Computed values

Crystal, Theory, Remark, Result
film of Cmcm VB(010) on P63/mmc MoTe2(0001), r²SCAN+rVV10, this method failed a lab check: work of separation, work of separation per unit area 1.71 J/m2
film of I4/m Zr5Te4(110) on I41/amd ZrSiO4(110), r²SCAN+rVV10, this method failed a lab check: work of separation, work of separation per unit area 0.71 J/m2
film of Cmcm InI(010) on P4/nmm BaHfN2(001), r²SCAN+rVV10, -, work of separation per unit area 0.65 J/m2; shortest nearest-neighbour distance across the interface 2.22 Å; dipole-induced potential shift at the interface 1.58 eV
film of Fm-3m Cs2TeCl6(111) on R-3m CdCl2(0001), r²SCAN+rVV10, -, work of separation per unit area 0.21 J/m2; shortest nearest-neighbour distance across the interface 3.66 Å; dipole-induced potential shift at the interface -0.04 eV